When a random alloy of Mg2Ge0.943C0.057 (Fm-3m) is calculated with r2SCAN, the formation energy is -0.30 eV/atom.
We ran r²SCAN+rVV10 on a random alloy of AgIn(Te<sub>0.1</sub>Se<sub>0.9</sub>)<sub>2</sub> (I-42d) and found that its formation energy is -0.48 eV/atom.
We ran r2SCAN on La<sub>6</sub>Pd<sub>6</sub>P<sub>17</sub> (I-43m) and found that its formation energy is -1.05 eV/atom.
When a random alloy of Pd<sub>0.254</sub>Pt<sub>0.746</sub> (Fm-3m) is calculated with r2SCAN, the formation energy is -0.02 eV/atom.
When HfTaSe<sub>4</sub> (P2/m) is calculated with r²SCAN+rVV10, the formation energy is -1.19 eV/atom.
We ran r2SCAN on V<sub>3</sub>Te<sub>4</sub> (C2/m) and found that its formation energy is -0.59 eV/atom.
When a random alloy of Ge<sub>0.75</sub>Zn<sub>0.25</sub>Se (Pnma) is calculated with r²SCAN+rVV10, the formation energy is -0.27 eV/atom.
When a random alloy of (Ti<sub>0.738</sub>Zr<sub>0.262</sub>)<sub>2</sub>Cu (I4/mmm) is calculated with r2SCAN, the formation energy is -0.09 eV/atom.
We ran r²SCAN+rVV10 on Ti<sub>2</sub>TeS<sub>3</sub> (Pm) and found that its formation energy is -1.35 eV/atom.
We ran r2SCAN on a random alloy of Mg<sub>0.75</sub>Zn<sub>0.25</sub>SiP<sub>2</sub> (I-42d) and found that its formation energy is -0.49 eV/atom.
When a random alloy of Ca<sub>2</sub>Ge<sub>0.5</sub>Si<sub>0.5</sub>O<sub>4</sub> (Pnma) is calculated with r2SCAN, the formation energy is -3.06 eV/atom.
We ran r2SCAN on a random alloy of Ta<sub>0.5</sub>Nb<sub>0.5</sub>Si<sub>2</sub> (P6<sub>2</sub>22) and found that its formation energy is -0.50 eV/atom.
When InCrO<sub>3</sub> (Pnma) is calculated with r²SCAN+U, the formation energy is -2.12 eV/atom.
We ran r²SCAN+rVV10 on PdPtTe (C2/m) and found that its formation energy is -0.19 eV/atom.
We ran r2SCAN on ScGa<sub>7</sub>N<sub>8</sub> (Cm) and found that its formation energy is -0.77 eV/atom.